reaction Mo(PhEt)2* → Mo(cyclo[C(CHCH3)CHCHCHCHCH])(PhEt)* + H* on Mo(321) precovered with 9.0 NH per nm², 1.67 nm² cell, PhEt: ethylbenzene by RPBE//rev-vdW-DF2 (remark: the layer rearranges into a higher form than its reference, and a lower one may exist; the search may have missed a lower arrangement of the layer) -> ETS relative to the gas-phase reactant 4.50 eV
amorphous SiO2/amorphous InGaZnO4 heterostructure, In atom (bonded to 5 O at 2.06 to 2.31 Å; 2.4 Å from the defect's centre; 4.5 Å into the amorphous InGaZnO4 from the interface) at C on O's site with added H (charge +7; 4.5 Å into the amorphous InGaZnO4 from the interface) in a stack by HSE06 hybrid DFT (remark: one small model of the interface; includes a wider rearrangement of the stack; an unsure alignment; atoms move off their sites) -> IAO partial charge on In in the ground state 1.24 e
beta-Si3N4 (P6_3/m, #176), complex of Mg incorporated on the Si sublattice and antisite Si on the N sublattice, lowest-energy configuration for each charge state by r2SCAN meta-GGA (remark: not checked against measurements) -> trace of the relaxation volume tensor for q = +1, EF at the VBM 3.1 Å3, relaxation volume of the defect with charge +1, electron chemical potential at the CBM 5.4 Å3, biaxial strain coefficient of the formation energy ((001) plane, tensile strain positive) in charge state +1, Fermi energy at the valence-band maximum -203 meV/%, strain derivative of the defect formation energy for uniaxial stress along [100] (tensile strain positive), charge state +1, EF at the VBM, minimum over defect orientations -111 meV/%, upper limit over orientations of the formation energy vs. tensile strain slope, uniaxial stress along [100], charge +1, Fermi energy at the valence band edge -9 meV/%
the reaction Si3H8* → SiH3SiH2* + SiH3* on Si-terminated PtSi(011) (axes b < a < c) precovered with 5.1 F per nm², 1.58 nm² cell by harmonic transition-state theory on RPBE//rev-vdW-DF2 (remark: the barrier may be too high, as the path starts above the reactants' lowest state; the surface itself rearranges; the layer rearranges into a higher form than its reference, and a lower one may exist) -> 300 °C reverse rate constant per site at unit coverages, log10(k/s⁻¹) -16.0, log10(sr) at 300 °C, with sr the reactive sticking coefficient without blocking by the layer -39.9
cubic Y2O3 (Ia-3), Si on Y's site next to a vacancy of O, charge +1, C1 symmetry, atom: the defect's Si, with 3 O as neighbours by r2SCAN meta-GGA -> Einstein frequency along the stiffest axis (all other atoms fixed) 475 1/cm, single-atom vibrational frequency along the axis of intermediate stiffness with all other atoms frozen 453 1/cm, Einstein wavenumber along the softest principal axis (all other atoms fixed) 402 1/cm
O vacancy near the interface of HfO2/SiO2 on Si(001) (model 2), 3.1 Å deep in a-HfO2, measured from interface 3, the 2nd SiO2/HfO2 interface, 3-fold Hf-coordinated site by r2SCAN meta-GGA (remark: one site in one model; one charge is only metastable; not converged with the cell's size; the same calculation in HSE06 missed its lab check) -> ε(+1/0) − E_VBM, Si 0.88 eV
the reaction RhCl3* → RhCl2* + Cl* on Rh(111) precovered with 5.0 C2H5 per nm², 1.01 nm² cell by rev-vdW-DF2 (remark: this method missed its lab check on clean surfaces' barriers; no saddle, and the path may rise further) -> top of the proposed energy profile, with the gas-phase reactant as the zero of energy -3.58 eV
clean Ir(111) surface after uptake of 23.6 O atoms/nm², reaction O(g) → O(surface), 0.76 nm^2 surface supercell by r²SCAN+rVV10 (remark: this method missed its lab check; a rebuilt layer, which a real surface needn't reach; r2SCAN+rVV10's magnetism here may be an artefact) -> mean ΔE_rxn from zero up to this coverage -4.00 eV
polar orthorhombic (Pca21) HfO2 with Ti on 6.25% of the cation sites, (001) film at +2% biaxial strain, one quasi-random Hf30Ti2O64 cell, uniform polarization reversal through the tetragonal structure by r2SCAN meta-GGA (remark: not checked against measurements; the tetragonal structure is no minimum here, so the path may pass by others) -> ΔE between final and initial polarization states, E_final − E_initial, with dopants kept on their original sites 2.8 meV per formula unit, ferroelectric polarization Ps along c, half of the total reversal 2P_s 40.1 μC/cm²
anatase TiO2 with 4 Mg for Ti and 8 Ta for Ti in 12 formula units, lowest arrangement found, stress-free, space group P-1, the ideal anatase cell's axes a ≤ b by r²SCAN+rVV10 (remark: this method missed its lab check) -> soft-mode fraction of the ionic dielectric tensor component ε_ion,cc 0.44
monoclinic P21/c Hf0.5Zr0.5O2 co-doped with Zn (3.12%) and W (3.12%) on the cation sublattice, fully relaxed Hf15Zr15ZnWO64 supercell, one special quasi-random structure by DFT-LDA -> mean static k value at fixed strain 19.3, smallest principal static relative permittivity, strain-clamped 15.9, intermediate principal value of the clamped static dielectric tensor 20.1, maximum principal static dielectric constant, strain-clamped 21.9
gas-phase pre-insertion complex of CuI and SiF2 leading to Cu(SiF2I), singlet state by PW6B95-D3(BJ)//ωB97X-D3(BJ) (remark: not checked against measurements) -> enthalpy change from the free reactants at 298 K -123.0 kJ/mol
bare (10-10) face of AlN, surface N atom (bonded to 3 Al, and to Zr of the adsorbate; 0.1 Å above the adsorbate-free surface's top heavy atom) beside reacted ZrCp(NMe2)3 (split into C9H17N2Zr (on Al and N) and C2H6N (on Al)), coverage 0.59 × 10¹⁴ cm⁻² by r²SCAN ΔSCF on r²SCAN+rVV10 geometries (remark: its lab check passed, but had no case like this; other products may be lower) -> N 1s core ionization energy (relative to the vacuum level of the surface with no adsorbate, calibrated using one experimental peak) 401.52 eV, ΔBE(N 1s) vs. the substrate peak 0.41 eV, ΔBE_initial(N 1s) vs. substrate peak 0.69 eV, ΔBE_final(N 1s) vs. substrate peak -0.28 eV
the gas-phase protolysis Ti(NH2)I3 + NH3 → Ti(NH2)2I2 + HI by transition-state theory with Eckart tunneling on PBE0-D3(BJ)//ωB97X-D3(BJ) (remark: the same calculation in ωB97M-V missed its lab check on rates) -> log₁₀ of the rate coefficient in cm³ molecule⁻¹ s⁻¹ at 100 °C in the high-pressure limit -19.9, log₁₀ of the rate coefficient in cm³ molecule⁻¹ s⁻¹ at 200 °C in the high-pressure limit -18.6, log₁₀ of the rate coefficient in cm³ molecule⁻¹ s⁻¹ at 300 °C in the high-pressure limit -17.7, log₁₀ of the rate coefficient in cm³ molecule⁻¹ s⁻¹ at 400 °C in the high-pressure limit -17.0
bixbyite In2O3 (Ia-3), interstitial P, charge +5, no free-carrier scattering, 1e20 defects/cm³ by HSE06 (partly with r²SCAN force constants) + T-matrix and Boltzmann transport (remark: the same calculation in r2SCAN missed its lab check on dopants that give free carriers; the defect's scattering is probably a little low; rough, as an atom is too loosely held to be harmonic) -> phononic thermal conductivity kph at 200 K 6.66 W/mK, phononic thermal conductivity kph at 400 K 4.56 W/mK, phononic thermal conductivity kph at 600 K 3.69 W/mK
TS of the oxidative addition Pt(CH3)2(CO)2(g) + CH4(g) → PtH(CH3)3(CO)2(g), singlet reaction channel by ωB97X-D3(BJ) -> length of the breaking C–H bond 1.52 Å, Mayer bond order of the breaking C–H bond 0.46, r_Pt–C (forming bond) 2.25 Å, forming-bond Pt-C Mayer BO 0.52, r_Pt–H (forming bond) 1.64 Å, forming-bond Pt-H Mayer BO 0.50